Calculated properties

compound	method	work of separation W$_{sep}$ [J m⁻²]	d$_{min}$ (film–substrate) [angstrom]	interfacial dipole shift [eV]
WSe$_2$ (0001) [P6$_3$/mmc] with a Pr$_2$O$_2$S (0001) [P$\bar{3}$m1] overlayer	r2SCAN+rVV10	0.355	3.21	0.0412